Computed values

With BEEF-vdW, on RPBE's structures, we obtain for the (001) surface plane of Cu12Ga3Ge (Pmm2) (slab: large) an adsorption energy of COOH by BEEF-vdW of -0.20 eV, an adsorption energy of HCOO by BEEF-vdW of -1.21 eV and an adsorption energy of COOH less that of HCOO by BEEF-vdW of 1.02 eV.

With BEEF-vdW, on RPBE's structures, we obtain for the (150) surface plane of ordered Cu2Sn0.5Ge0.5 (Cmcm) an adsorption energy of COOH by BEEF-vdW of -0.05 eV, an adsorption energy of COOH less that of HCOO by BEEF-vdW of 0.92 eV and an adsorption energy of HCOO by BEEF-vdW of -0.97 eV.

With BEEF-vdW, on RPBE's structures, we obtain for the (011) surface plane of Ag4In3Li (P-1) (remark: relaxed again to a volume 9% larger than its try's) an adsorption energy of COOH by BEEF-vdW of -0.49 eV.

With BEEF-vdW, on RPBE's structures, we obtain for the (101) surface plane of tetrataenite (FeNi) an adsorption energy of COOH by BEEF-vdW of -0.64 eV, an adsorption energy of COOH less that of HCOO by BEEF-vdW of 0.94 eV and an adsorption energy of HCOO by BEEF-vdW of -1.57 eV.